Calculated properties

## rubidium hafnium sulfide (Rb2HfS4) (Pbca, #61)
r2SCAN+rVV10 results
energy above the ground-state hull: 0.0 meV atom⁻¹
atomisation energy per atom: 4.47 eV/atom
theoretical density: 4.15 g/cm3
SOC-corrected formation energy: -1.520 eV/atom

## YCu3Al2 (P6/mmm)
r2SCAN results
nearest-neighbour Cu–Al distance: 2.48 Å
nearest-neighbour Y–Al distance: 3.04 Å